Task: estimate the HSE result for a nearest-neighbor Cl_O–F_O pair in m-zirconia (charge +1, spin 1/2, on the O site with 3 Zr at a mean 2.09 Å and the O site with 3 Zr at a mean 2.09 Å, about C1 symmetry, nucleus: Zr with 7 O at 2.05 to 2.28 Å, 3.18 Å from the atom with the most spin) (remark: hardly checked against measurements for such a metal; the orbital term is left out, and may be large; the isotropic part lacks core polarization).
Answer: b(⁹¹Zr) (axial hf coupling, A∥ = a + 2b) -3.90 MHz